Computed values

Sn2CuEu in Cmcm, 119Sn Mössbauer spectrum / r2SCAN / average isomer shift relative to CaSnO3 or SnO2 1.92 mm/s
Sn4AlZn3Sr2 in P-4m2, 119Sn Mössbauer spectrum / r2SCAN / average isomer shift relative to CaSnO3 or SnO2 2.00 mm/s
Sn6GaSr2 in Amm2, 119Sn Mössbauer spectrum / r2SCAN / average isomer shift relative to CaSnO3 or SnO2 2.33 mm/s
Sn3Au8Ba3 in C2/m, 119Sn Mössbauer spectrum / r2SCAN / average isomer shift relative to CaSnO3 or SnO2 2.08 mm/s
Sn2MnSbTe5 in Cmc21, 119Sn Mössbauer spectrum / r²SCAN+rVV10 / average isomer shift relative to CaSnO3 or SnO2 3.36 mm/s
Sr3In2Sn4 in C2/m, 119Sn Mössbauer spectrum / r2SCAN / average isomer shift relative to CaSnO3 or SnO2 2.09 mm/s
Sn2Ir2VNb in Pm, 119Sn Mössbauer spectrum / r2SCAN / average isomer shift relative to CaSnO3 or SnO2 1.38 mm/s
Sn7Fe2Ca3 in Cmmm, 119Sn Mössbauer spectrum / r2SCAN / average isomer shift relative to CaSnO3 or SnO2 2.16 mm/s
EuZn2Sn2 in P21/m, 119Sn Mössbauer spectrum / r2SCAN / average isomer shift relative to CaSnO3 or SnO2 1.99 mm/s
Sn5Ga2In5 in C2/m, 119Sn Mössbauer spectrum / r2SCAN / average isomer shift relative to CaSnO3 or SnO2 2.77 mm/s
Sn4Ir2Y3 in C2/m, 119Sn Mössbauer spectrum / r2SCAN / average isomer shift relative to CaSnO3 or SnO2 1.77 mm/s
Sn7Cu2Ca6 in C2/m, 119Sn Mössbauer spectrum / r2SCAN / average isomer shift relative to CaSnO3 or SnO2 2.01 mm/s
Sn2PtPdSr in P4/nmm, 119Sn Mössbauer spectrum / r2SCAN / average isomer shift relative to CaSnO3 or SnO2 1.80 mm/s
Ni12GaSn3 in P4/mmm, 119Sn Mössbauer spectrum / r2SCAN / average isomer shift relative to CaSnO3 or SnO2 1.41 mm/s
Sn4Ag4Sr3 in Immm, 119Sn Mössbauer spectrum / r2SCAN / average isomer shift relative to CaSnO3 or SnO2 1.99 mm/s
Sn2AsSe4 in Cc, 119Sn Mössbauer spectrum / r²SCAN+rVV10 / average isomer shift relative to CaSnO3 or SnO2 3.13 mm/s
Sn3Ru4Sc in I4/mmm, 119Sn Mössbauer spectrum / r2SCAN / average isomer shift relative to CaSnO3 or SnO2 1.22 mm/s
Sn4Zn3IrSr2 in P-4m2, 119Sn Mössbauer spectrum / r2SCAN / average isomer shift relative to CaSnO3 or SnO2 1.97 mm/s
Sn3InCo in C2/m, 119Sn Mössbauer spectrum / r2SCAN / average isomer shift relative to CaSnO3 or SnO2 2.32 mm/s
Sn5In6Sr in Immm, 119Sn Mössbauer spectrum / r2SCAN / average isomer shift relative to CaSnO3 or SnO2 2.69 mm/s
La9Sn3N2 in P-3m1, 119Sn Mössbauer spectrum / r2SCAN / average isomer shift relative to CaSnO3 or SnO2 1.77 mm/s
Sn4In in Immm, 119Sn Mössbauer spectrum / r2SCAN / average isomer shift relative to CaSnO3 or SnO2 2.94 mm/s
Ca2Au2Sn3 in C2/m, 119Sn Mössbauer spectrum / r2SCAN / average isomer shift relative to CaSnO3 or SnO2 2.26 mm/s
Sn3Au8 in C2/m, 119Sn Mössbauer spectrum / r2SCAN / average isomer shift relative to CaSnO3 or SnO2 2.32 mm/s